When polar orthorhombic (Pca21) Hf0.5Zr0.5O2 with Sn on 18.8% of the cation sites (zero stress, one Hf13Zr13Sn6O64 special quasirandom structure (SQS)) is calculated with LDA, the mean static relative permittivity at constant strain is 22.8, the εa at fixed strain (static, long axis) is 19.2, the low-frequency dielectric constant along [010], clamped cell is 24.2 and the static k value along the polar c axis at fixed strain is 24.9. When Sm-doped, O-deficient tetragonal HfO2 (P42/nmc) with Sm on 12.5% of cation sites and compensating vacancies on 3.12% of O sites (zero stress, one Hf28Sm4O62 special quasirandom structure (SQS)) is calculated with r²SCAN+rVV10 (remark: this method missed its lab check; the tetragonal cell is distorted, and is tetragonal only on average; nearer to cubic than to tetragonal), the mean static relative permittivity at constant strain is 30.0, the minimum principal value of the static relative permittivity tensor at fixed strain is 24.4, the intermediate principal static dielectric constant at constant strain is 28.9 and the largest eigenvalue of the static dielectric tensor at fixed strain is 36.6. We ran r²SCAN+rVV10 with PBEsol's Born charges and ε∞ on perovskite-type SrTiO3 in which lanthanum replaces 3 of the strontium atoms and aluminum replaces 3 of the titanium atoms in 8 formula units (single SQS realization, relaxed to zero stress then held at constant strain, P1 symmetry, a ≤ b ≤ c in the pseudocubic frame, monodomain state at 0 K) (remark: this method missed its lab check; omits the quantum motion that keeps real SrTiO3 non-polar) and found that its mean static dielectric constant ε0 is 79.1, its static k-value in the a direction is 81.3, its b-axis static k value is 113 and its εc(0) is 43.1. When yttrium- and fluorine-doped tetragonal Hf0.5Zr0.5O2 (space group P42/nmc) with Y on 6.25% of the cation sites and F on 3.12% of the anion sites (zero stress, one Hf15Zr15Y2O62F2 special quasirandom structure (SQS)) is calculated with HSE06 (remark: the same calculation in r2SCAN+rVV10 missed its lab check; the tetragonal cell is distorted, and is tetragonal only on average), the mean static relative permittivity at constant strain is 37.3, the minimum principal value of the static relative permittivity tensor at fixed strain is 20.0, the intermediate principal static dielectric constant at constant strain is 36.4 and the largest eigenvalue of the static dielectric tensor at fixed strain is 55.6. We ran r2SCAN on monoclinic (P21/c) Hf0.75Zr0.25O2 with Sc on 6.25% of the cation sites and compensating vacancies on 1.56% of the O sites (stress-free, one quasi-random Hf23Zr7Sc2O63 cell) and found that its mean static relative permittivity at constant strain is 17.9, its minimum principal value of the static relative permittivity tensor at fixed strain is 15.1, its intermediate principal static dielectric constant at constant strain is 18.6 and its largest eigenvalue of the static dielectric tensor at fixed strain is 20.1. We ran r²SCAN+rVV10 on polar orthorhombic (Pca21) ZrO2 ((011) epitaxial film, in-plane biaxial strain -1%) (remark: not checked against measurements) and found that its mean static relative permittivity at constant strain is 24.3, its static relative permittivity εr along the film normal at constant strain is 26.2, its mean electronic dielectric constant is 5.07, its εa at fixed strain (static, long axis) is 20.7, its low-frequency dielectric constant along [010], clamped cell is 26.2 and its static k value along the polar c axis at fixed strain is 26.0. When Ga-doped SrHfO3 perovskite with 1 Ga on Hf sites and 1 interstitial hydrogen per 8 f.u. (0 K clamped monodomain response, lowest-energy atomic arrangement found, zero-stress geometry in P1, axes apc ≤ bpc ≤ cpc) is calculated with PBEsol (remark: the same calculation in r2SCAN+rVV10 missed its lab check), the mean static dielectric constant ε0 is 28.8, the static k-value in the a direction is 26.8, the b-axis static k value is 27.8 and the εc(0) is 31.7. We ran r2SCAN on m-phase HfO2 (P21/c) containing calcium at 6.25% and molybdenum at 6.25% of all cations (zero stress, one Hf28Ca2Mo2O64 special quasirandom structure (SQS)) and found that its mean static relative permittivity at constant strain is 19.8, its minimum principal value of the static relative permittivity tensor at fixed strain is 15.9, its intermediate principal static dielectric constant at constant strain is 21.0 and its largest eigenvalue of the static dielectric tensor at fixed strain is 22.4. We ran PBEsol on Hf-substituted perovskite BaTiO3 (5 Hf on Ti sites per 8 formula units) (one quasi-random cell, stress-free, space group Amm2, pseudocubic axes a ≤ b ≤ c, single domain at 0 K and fixed strain) (remark: the same calculation in r2SCAN+rVV10 missed its lab check; the cell is polar, so this may be a frozen ferroelectric's response; its symmetry isn't settled) and found that its mean static dielectric constant ε0 is 62.6, its static k-value in the a direction is 76.4, its b-axis static k value is 55.7 and its εc(0) is 55.7. We ran LDA on monoclinic Hf0.5Zr0.5O2 (P21/c) with Sc on 6.25% of its metal sites, 1.56% of its O sites vacant as charge compensation and an extra 1.56% vacant without it (zero stress, one Hf15Zr15Sc2O62 special quasirandom structure (SQS)) (remark: not checked against measurements) and found that its mean static relative permittivity at constant strain is 18.3, its mean electronic dielectric constant is 5.31, its minimum principal value of the static relative permittivity tensor at fixed strain is 15.3, its intermediate principal static dielectric constant at constant strain is 19.0 and its largest eigenvalue of the static dielectric tensor at fixed strain is 20.6. We ran r2SCAN on monoclinic (P21/c) HfO2 with Y on 6.25% of the cation sites and compensating vacancies on 1.56% of the O sites (clamped to the polar phase's (001) plane at +3% biaxial strain, in its own lowest orientation, one quasi-random Hf30Y2O63 cell) (remark: not checked against measurements) and found that its mean static relative permittivity at constant strain is 18.1, its static permittivity normal to the film at fixed strain, with its long axis in the film's plane and its twofold axis in the film's plane is 19.7, its mean electronic dielectric constant is 4.47, its minimum principal value of the static relative permittivity tensor at fixed strain is 15.6, its intermediate principal static dielectric constant at constant strain is 18.9 and its largest eigenvalue of the static dielectric tensor at fixed strain is 19.8. We ran LDA on (Y, Ta) co-doped SrHfO3 perovskite (1 Y and 1 Ta on Hf sites per 8 f.u.) (lowest arrangement found, stress-free, space group P-1, pseudocubic axes a ≤ b ≤ c, single domain at 0 K and fixed strain) (remark: the same calculation in r2SCAN+rVV10 missed its lab check) and found that its mean static dielectric constant ε0 is 32.7, its static k-value in the a direction is 37.1, its b-axis static k value is 33.7 and its εc(0) is 27.4. We ran HSE06 on polar orthorhombic (Pca21) HfO2 with Lu on 3.12% of the cation sites and Nb on 3.12% of the cation sites (stress-free, one quasi-random Hf30LuNbO64 cell) and found that its mean static relative permittivity at constant strain is 21.4, its εa at fixed strain (static, long axis) is 18.8, its low-frequency dielectric constant along [010], clamped cell is 23.2 and its static k value along the polar c axis at fixed strain is 22.0. We ran LDA on ZrO2:Sn (polar orthorhombic, Pca2_1) with Sn on 6.25% of cation sites and 1.56% of O sites vacant, the vacancies uncompensated (zero stress, one Zr30Sn2O63 special quasirandom structure (SQS)) (remark: not checked against measurements) and found that its mean static relative permittivity at constant strain is 25.2, its mean electronic dielectric constant is 5.60, its εa at fixed strain (static, long axis) is 21.7, its low-frequency dielectric constant along [010], clamped cell is 26.7 and its static k value along the polar c axis at fixed strain is 27.2. When rutile TiO2 with 1 Al for Ti and 1 interstitial H in 8 formula units (lowest arrangement found, (110) film clamped to the lattice of IrO2, space group P1, the ideal rutile cell's axes a ≤ b, single domain at 0 K and fixed strain) is calculated with r²SCAN+rVV10 with PBEsol's Born charges and ε∞ (remark: this method missed its lab check; the cell is polar, so this may be a frozen ferroelectric's response; undoped rutile TiO2 comes out much too soft), the mean static dielectric constant ε0 is 71.6, the static relative permittivity along the film normal is 90.6, the static k-value in the a direction is 68.0, the b-axis static k value is 77.1 and the εc(0) is 69.6. We ran r²SCAN+rVV10 with PBEsol's Born charges and ε∞ on Sn-substituted perovskite CaTiO3 (2 Sn on Ti sites per 8 formula units) (single SQS realization, relaxed to zero stress then held at constant strain, P21 symmetry, a ≤ b ≤ c in the pseudocubic frame, monodomain state at 0 K) (remark: this method missed its lab check; a very soft mode makes the permittivity uncertain along one axis; functionals disagree over twofold along one direction; r2SCAN+rVV10 overestimates undoped CaTiO3's permittivity) and found that its mean static dielectric constant ε0 is 234, its static k-value in the a direction is 113, its b-axis static k value is 439 and its εc(0) is 151. We ran r²SCAN+rVV10 on tetragonal (P42/nmc) HfO2 with Gd on 6.25% of the cation sites and compensating vacancies on 1.56% of the O sites (clamped to the polar phase's (001) plane at -2% biaxial strain, in its own lowest orientation, one quasi-random Hf30Gd2O63 cell) (remark: this method missed its lab check; functionals disagree widely) and found that its mean static relative permittivity at constant strain is 39.4, its out-of-plane static permittivity at fixed strain, fourfold axis in plane is 46.4, its minimum principal value of the static relative permittivity tensor at fixed strain is 20.7, its intermediate principal static dielectric constant at constant strain is 38.6 and its largest eigenvalue of the static dielectric tensor at fixed strain is 59.0. We ran PBEsol on Ga-doped, O-deficient tetragonal ZrO2 (P42/nmc) with Ga on 6.25% of cation sites and compensating vacancies on 1.56% of O sites (lattice-matched to the polar phase's (111) plane under -3% biaxial strain, own minimum-energy orientation, cation disorder from a single Zr30Ga2O63 SQS) (remark: the same calculation in r2SCAN+rVV10 missed its lab check; the tetragonal cell is distorted, and is tetragonal only on average) and found that its mean static relative permittivity at constant strain is 34.8, its static permittivity normal to the film at fixed strain, with its fourfold axis at about 55° to the film's normal is 42.1, its minimum principal value of the static relative permittivity tensor at fixed strain is 19.6, its intermediate principal static dielectric constant at constant strain is 34.2 and its largest eigenvalue of the static dielectric tensor at fixed strain is 50.6. When (Al, Ta)-codoped t-Hf0.5Zr0.5O2 (P42/nmc) with dopants on 6.25% and 6.25% of cation sites, respectively (lattice-matched to the polar phase's (001) plane under -2% biaxial strain, own minimum-energy orientation, cation disorder from a single Hf14Zr14Al2Ta2O64 SQS) is calculated with r²SCAN+rVV10 (remark: this method missed its lab check; the tetragonal cell is distorted, and is tetragonal only on average), the mean static relative permittivity at constant strain is 27.7, the through-thickness static dielectric constant κ at constant strain, for a film with its fourfold axis along the normal is 17.4, the minimum principal value of the static relative permittivity tensor at fixed strain is 17.4, the intermediate principal static dielectric constant at constant strain is 29.3 and the largest eigenvalue of the static dielectric tensor at fixed strain is 36.6. We ran r²SCAN+rVV10 on La-doped, O-deficient tetragonal ZrO2 (P42/nmc) with La on 6.25% of cation sites and compensating vacancies on 1.56% of O sites (lattice-matched to the polar phase's (111) plane under +3% biaxial strain, own minimum-energy orientation, cation disorder from a single Zr30La2O63 SQS) (remark: this method missed its lab check; the tetragonal cell is distorted, and is tetragonal only on average; linear only in small fields) and found that its mean static relative permittivity at constant strain is 43.1, its static permittivity normal to the film at fixed strain, with its fourfold axis at about 55° to the film's normal is 24.8, its minimum principal value of the static relative permittivity tensor at fixed strain is 20.9, its intermediate principal static dielectric constant at constant strain is 29.6 and its largest eigenvalue of the static dielectric tensor at fixed strain is 78.9. We ran r²SCAN+rVV10 with PBEsol's Born charges and ε∞ on perovskite-type SrTiO3 in which lanthanum replaces 1 of the strontium atoms and nitrogen replaces 1 of the oxygen atoms in 8 formula units (0 K clamped monodomain response, lowest-energy atomic arrangement found, zero-stress geometry in P1, axes apc ≤ bpc ≤ cpc) (remark: this method missed its lab check; a very soft mode makes the permittivity uncertain along one axis; functionals disagree on whether it's polar; the cell is polar, so this may be a frozen ferroelectric's response; omits the quantum motion that keeps real SrTiO3 non-polar) and found that its mean static dielectric constant ε0 is 347, its static k-value in the a direction is 346, its b-axis static k value is 275 and its εc(0) is 419. We ran HSE06 on vacancy-compensated Ba-doped Pca2₁ HfO2, Ba on 9.38% of cation sites and vacancies on 4.69% of O sites (zero stress, one Hf29Ba3O61 special quasirandom structure (SQS)) (remark: a more distorted form of the stress-free polar phase is lower) and found that its mean static relative permittivity at constant strain is 23.1, its εa at fixed strain (static, long axis) is 20.7, its low-frequency dielectric constant along [010], clamped cell is 23.8 and its static k value along the polar c axis at fixed strain is 24.8. We ran PBEsol on TiO2 (anatase, 8 f.u.) with Ti partially replaced by 1 Be and 2 Ta (lowest-energy configuration found, relaxed to zero stress, space group P1, parent anatase axes with a ≤ b, single domain at 0 K and constant strain) (remark: the same calculation in r2SCAN+rVV10 missed its lab check; the cell is polar, so this may be a frozen ferroelectric's response) and found that its mean static dielectric constant ε0 is 41.3, its static k-value in the a direction is 47.6, its b-axis static k value is 55.0 and its εc(0) is 21.4. When vacancy-compensated Mg-doped Pca2₁ ZrO2, Mg on 6.25% of cation sites and vacancies on 3.12% of O sites ((001) epitaxial film, 0% biaxial strain, alloy modeled by one Zr30Mg2O62 SQS) is calculated with r²SCAN+rVV10 (remark: not checked against measurements; the polar phase is strongly distorted; linear only in small fields), the mean static relative permittivity at constant strain is 34.1, the static relative permittivity εr along the film normal at constant strain is 51.5, the εa at fixed strain (static, long axis) is 22.2, the low-frequency dielectric constant along [010], clamped cell is 28.6 and the static k value along the polar c axis at fixed strain is 51.5. When Sc-doped, O-deficient tetragonal HfO2 (P42/nmc) with Sc on 6.25% of cation sites and compensating vacancies on 1.56% of O sites (lattice-matched to the polar phase's (111) plane under +3% biaxial strain, own minimum-energy orientation, cation disorder from a single Hf30Sc2O63 SQS) is calculated with r2SCAN (remark: the same calculation in r2SCAN+rVV10 missed its lab check; the tetragonal cell is distorted, and is tetragonal only on average), the mean static relative permittivity at constant strain is 27.5, the static permittivity normal to the film at fixed strain, with its fourfold axis at about 55° to the film's normal is 22.3, the minimum principal value of the static relative permittivity tensor at fixed strain is 18.0, the intermediate principal static dielectric constant at constant strain is 24.4 and the largest eigenvalue of the static dielectric tensor at fixed strain is 40.1. When P42/nmc tetragonal ZrO2 containing 6.25% titanium on the metal sites (lattice-matched to the polar phase's (001) plane under -2% biaxial strain, own minimum-energy orientation, cation disorder from a single Zr30Ti2O64 SQS) is calculated with r²SCAN+rVV10 (remark: this method missed its lab check), the mean static relative permittivity at constant strain is 41.4, the through-thickness static dielectric constant κ at constant strain, for a film with its fourfold axis along the normal is 18.6, the minimum principal value of the static relative permittivity tensor at fixed strain is 18.6, the intermediate principal static dielectric constant at constant strain is 48.1 and the largest eigenvalue of the static dielectric tensor at fixed strain is 57.6. We ran LDA on Si-doped m-HfO2 (P21/c), 6.25 cat% Si (zero stress, one Hf30Si2O64 special quasirandom structure (SQS)) and found that its mean static relative permittivity at constant strain is 17.3, its minimum principal value of the static relative permittivity tensor at fixed strain is 15.0, its intermediate principal static dielectric constant at constant strain is 17.6 and its largest eigenvalue of the static dielectric tensor at fixed strain is 19.5. When perovskite SrHfO3 with 1 Hf vacancy and 2 O vacancies in 8 formula units (lowest arrangement found, stress-free, space group P1, pseudocubic axes a ≤ b ≤ c, single domain at 0 K and fixed strain) is calculated with r²SCAN+rVV10 with PBEsol's Born charges and ε∞ (remark: this method missed its lab check), the mean static dielectric constant ε0 is 22.4, the static k-value in the a direction is 21.6, the b-axis static k value is 24.5 and the εc(0) is 21.2. When In-doped, O-deficient tetragonal ZrO2 (P42/nmc) with In on 6.25% of cation sites and compensating vacancies on 1.56% of O sites (lattice-matched to the polar phase's (001) plane under -2% biaxial strain, own minimum-energy orientation, cation disorder from a single Zr30In2O63 SQS) is calculated with LDA (remark: the same calculation in r2SCAN+rVV10 missed its lab check), the mean static relative permittivity at constant strain is 34.4, the out-of-plane static permittivity at fixed strain, fourfold axis in plane is 43.4, the minimum principal value of the static relative permittivity tensor at fixed strain is 21.0, the intermediate principal static dielectric constant at constant strain is 38.7 and the largest eigenvalue of the static dielectric tensor at fixed strain is 43.6. When tetragonal (P42/nmc) HfO2 with Zr on 25% of the cation sites, with the dopants filling adjacent cation planes in turn, normal to the polar phase's a axis (stress-free, Hf24Zr8O64 cell) is calculated with r2SCAN (remark: the same calculation in r2SCAN+rVV10 missed its lab check; functionals disagree widely), the mean static relative permittivity at constant strain is 111.3, the minimum principal value of the static relative permittivity tensor at fixed strain is 17.0, the intermediate principal static dielectric constant at constant strain is 153.6 and the largest eigenvalue of the static dielectric tensor at fixed strain is 163.3. We ran LDA on vacancy-compensated Mg-doped Pca2₁ Hf0.5Zr0.5O2, Mg on 3.12% of cation sites and vacancies on 1.56% of O sites (zero stress, one Zr16Hf15MgO63 special quasirandom structure (SQS)) and found that its mean static relative permittivity at constant strain is 22.8, its εa at fixed strain (static, long axis) is 19.9, its low-frequency dielectric constant along [010], clamped cell is 24.5 and its static k value along the polar c axis at fixed strain is 24.0. We ran HSE06 on oxygen-deficient tetragonal Hf0.25Zr0.75O2 (P42/nmc), 4.69% of O sites vacant with no charge compensation (zero stress, one Zr24Hf8O61 special quasirandom structure (SQS)) (remark: the same calculation in r2SCAN+rVV10 missed its lab check) and found that its mean static relative permittivity at constant strain is 55.6, its minimum principal value of the static relative permittivity tensor at fixed strain is 18.6, its intermediate principal static dielectric constant at constant strain is 72.2 and its largest eigenvalue of the static dielectric tensor at fixed strain is 76.0.